Calculated properties

According to rev-vdW-DF2//r²SCAN+rVV10, MoO2Cl2 on Si(100)-(2×1) with each dimer atom capped by a single Cl (coverage 0.85 per nm², reacted: MoO2Cl3 (with Cl from the surface, on Si)) (remark: not checked against measurements; other products may be lower) has an energy change on reactive adsorption of the gas-phase molecule (negative if exothermic) of -0.39 eV.

According to r²SCAN+rVV10, butanal adsorbed on amorphous SiO2 with 4.1 F per nm² (coverage 0.69 per nm², reacted: its O on 1 Si, 1 of its C on 1 O, inserted into a surface bond, and in the surface 1 Si-O bond opened) (remark: not checked against measurements; one small patch, and a learned potential made the glass; the surface is metastable, as it has a lower form; other products may be lower) has an energy change on reactive adsorption of the gas-phase molecule (negative if exothermic) of -1.17 eV.